With DD-r2SCAN, we obtain for interstitial Si in 4H-SiC (P63mc) (net spin 1 μB at charge +1 and 0 μB at charge 0) (remark: a lower state was found; one charge is never the lowest (negative U); such values missed their lab check) a vertical photoluminescence energy for electron capture at charge +1 of 1.08 eV, a vertical photoionisation energy for electron release from charge state 0 of 1.94 eV, an Eem for hole capture at q = 0 (vertical, if radiative) of 1.56 eV and a vertical photoionisation energy for hole release from charge state +1 of 2.42 eV.